Computed values

When intermetallic La2MgAu4Sn [P-3m1] is calculated with r2SCAN, the EFG Vzz (La) is -2.28 ×10²¹ V/m², the asymmetry parameter of the electric field gradient at La is 0.00, the absolute value of the nuclear quadrupole coupling constant of lanthanum is 11.4 MHz, the highest La NQR frequency is 2.44 MHz, the EFG Vzz (Mg) is 3.05 ×10²¹ V/m² and the asymmetry parameter of the electric field gradient at Mg is 0.00.
We ran r2SCAN+rVV10 on Cs4EuCl6 [R-3c] and found that its shortest Eu–Cl bond length is 2.86 Å and its shortest Cs–Cl bond length is 3.41 Å.
We ran r2SCAN+rVV10 on ordered Hf0.5Zr0.5Bi2 [I422] and found that its plasma energy is 2.18 eV, its RMS Fermi velocity is 4.64 ×10⁵ m/s, its interconnect figure of merit ρλ is 52.1 ×10⁻¹⁶ Ω m², its minimum unscreened plasma frequency is 1.97 eV, its highest plasma frequency ωp in any direction is 2.56 eV and its product of bulk resistivity and mean free path (ρ0λ) along the optimal axis is 39.1 ×10⁻¹⁶ Ω m².
When intermetallic RhIn4 [P4/mmm] is calculated with r2SCAN, the product of resistivity and electron mean free path along the least favourable axis is 11.7 ×10⁻¹⁶ Ω m².
When Hf2CoP [P21/m] is calculated with r2SCAN, the shortest Co–P bond length is 2.29 Å and the shortest Hf–Co bond length is 2.62 Å.
We ran r2SCAN on chromium vanadium selenide (Cr2VSe4) [C2/m] and found that its mean Bader basin volume V_Bader of Cr is 10.5 Å³, its mean Bader basin volume V_Bader of V is 11.5 Å³ and its mean Bader basin volume V_Bader of Se is 26.2 Å³.
When Ba6BiSb2Br3 [C2/m] is calculated with r2SCAN+rVV10, the Ba 5p PDOS per atom integrated over occupied states is 6.0, the DOS-weighted average of E − E_VBM over occupied Ba 5p states is -13.46 eV, the Bi 6s PDOS per atom integrated over occupied states is 1.8, the DOS-weighted average of E − E_VBM over occupied Bi 6s states is -9.03 eV, the Bi 6p PDOS per atom integrated over occupied states is 5.0 and the DOS-weighted average of E − E_VBM over occupied Bi 6p states is -0.50 eV.
When Ba2(CN2)Br2 [C2/m] is calculated with r2SCAN+rVV10, the average electron effective mass is 0.55 mₑ.